crystal	space group	theory	result
Rh3IrIn4	P4/mmm	r²SCAN	optical reflectivity R at 450 nm 45 %; optical reflectivity R at 550 nm 47 %; optical reflectivity R at 633 nm 49 %; optical reflectivity R at 650 nm 50 %
InSn$_2$Bi	I$\bar{4}$2d	r2SCAN+rVV10	cell volume per atom 36.9 A^3/atom
FrLi$_3$I$_4$	Pm	r2SCAN+rVV10	mean Bader effective charge Q$_B$ of Fr 0.82 e; mean Bader effective charge Q$_B$ of Li 0.89 e; mean Bader effective charge Q$_B$ of I -0.88 e
Co$_{14}$RhIr	P4/mmm	r²SCAN	net spin moment 1.78 μB per atom
BaMg6Ag2	P4/mmm	r²SCAN	V$_{zz}$ at the Ba nucleus 3.24 ×10²¹ V/m²; EFG asymmetry parameter η at the Ba site 0.00; unsigned quadrupole coupling constant (QCC) of Ba 18.5 MHz; position of the highest-frequency peak in the barium NQR spectrum 9.24 MHz; V$_{zz}$ at the Ag nucleus -5.11 ×10²¹ V/m²; EFG asymmetry parameter η at the Ag site 0.00
EuMnOSe	Cmc2$_1$	r²SCAN	hole mass parallel to the c-axis 19 m_0
PdP$_3$O$_9$	P$\bar{1}$	HSE06	calculated minimum direct energy gap 2.65 eV
Zr2Bi	I4/mmm	r²SCAN	Zr 4d orbital occupancy per atom 3.2; barycentre of the filled part of the Zr 4d band referenced to the Fermi energy -1.70 eV; Bi 6s orbital occupancy per atom 1.5; barycentre of the filled part of the Bi 6s band referenced to the Fermi energy -11.91 eV; Bi 6p orbital occupancy per atom 3.6; barycentre of the filled part of the Bi 6p band referenced to the Fermi energy -3.68 eV